[r2SCAN+rVV10] platinum telluride (PtTe) [R-3m], neutral native Te interstitial (Te_{i}), 28-atom simulation cell: largest displacement magnitude among host-lattice atoms = 2.236 Å
[PBE] ordered Ta1.5Nb0.5TiC3 [Pm], neutral N interstitial defect (N_{i}), 24-atom simulation cell: largest displacement magnitude among host-lattice atoms = 0.176 Å
[PBE] ordered Al0.5Ga0.5P [P-4m2], neutral H interstitial defect (H_{i}), 32-atom simulation cell: largest displacement magnitude among host-lattice atoms = 0.460 Å
[PBE] InPS4 [I-4], neutral S interstitial, 30-atom cell: largest displacement magnitude among host-lattice atoms = 0.709 Å
[PBE] orthorhombic perovskite potassium niobate, neutral Li interstitial defect (Li_{i}), 30-atom simulation cell: largest displacement magnitude among host-lattice atoms = 0.355 Å
[PBEsol] gold bismuth telluride (AuBiTe4) [P2/m], neutral Te vacancy (V_{Te}) (3-fold site), 24-atom simulation cell: largest displacement magnitude among host-lattice atoms = 0.691 Å
[PBEsol] GeSi5C5Sn [P3m1], neutral H interstitial defect (H_{i}), 36-atom simulation cell (remark: doubtful: the cells may differ in a second way, such as a distortion that only some of them made, so their differences needn't come from the stated change): largest displacement magnitude among host-lattice atoms = 0.940 Å
[PBE] Pt (platinum) [Fm-3m], neutral native Pt interstitial (Pt_{i}), 27-atom simulation cell: largest displacement magnitude among host-lattice atoms = 0.389 Å
[PBEsol] Ag [Fm-3m], neutral N interstitial, 27-atom cell: largest displacement magnitude among host-lattice atoms = 0.125 Å
[PBEsol] Ga2S2Se [Cc], neutral Li interstitial, 30-atom cell: largest displacement magnitude among host-lattice atoms = 0.307 Å
[LDA] intermetallic Li2Y [Fd-3m], neutral O interstitial defect (O_{i}), 24-atom simulation cell: largest displacement magnitude among host-lattice atoms = 0.198 Å
[PBEsol] gallium aluminum arsenide (Ga2AlAs3) [P-4m2], neutral native Al interstitial (Al_{i}), 24-atom simulation cell: largest displacement magnitude among host-lattice atoms = 1.833 Å
[PBEsol] hexagonal close-packed palladium, neutral C interstitial defect (C_{i}), 36-atom simulation cell: largest displacement magnitude among host-lattice atoms = 0.058 Å
[PBE] bcc niobium, neutral H interstitial defect (H_{i}), 32-atom simulation cell: largest displacement magnitude among host-lattice atoms = 0.074 Å
[PBEsol] ordered Ge0.5Si0.5O2 [P2_1], neutral O vacancy (V_{O}) (site 3 of 4), 24-atom simulation cell (remark: doubtful): largest displacement magnitude among host-lattice atoms = 0.809 Å
[PBE] In4AsPO10 [P1], neutral O vacancy (site 5 of 10), 32-atom cell: largest displacement magnitude among host-lattice atoms = 0.278 Å
[PBEsol] Sc2Ga2SiO8 [C2/m], neutral Li interstitial, 39-atom cell: largest displacement magnitude among host-lattice atoms = 0.523 Å
[PBEsol] Si2CGe [P-4m2], neutral Li interstitial, 32-atom cell: largest displacement magnitude among host-lattice atoms = 0.083 Å
[LDA] rhenium bismuth oxide (ReBiO4) [Cmcm], neutral C interstitial defect (C_{i}), 24-atom simulation cell: largest displacement magnitude among host-lattice atoms = 1.343 Å
[r²SCAN] rock-salt lead selenide, neutral F interstitial defect (F_{i}), 32-atom simulation cell: largest displacement magnitude among host-lattice atoms = 0.277 Å
[PBE] ordered Ga0.2Al0.8As0.6Sb0.4 [Cm], neutral native Al interstitial (Al_{i}), 30-atom simulation cell: largest displacement magnitude among host-lattice atoms = 0.144 Å
[PBE] Al3N2P [Imm2], neutral Li interstitial defect (Li_{i}), 30-atom simulation cell: largest displacement magnitude among host-lattice atoms = 0.271 Å
[PBEsol] SnSiGe2 [R3m], neutral Ge interstitial, 28-atom cell: largest displacement magnitude among host-lattice atoms = 1.567 Å
[PBE] spinel zinc gallate [Fd-3m], neutral native O interstitial (O_{i}), 28-atom simulation cell: largest displacement magnitude among host-lattice atoms = 0.691 Å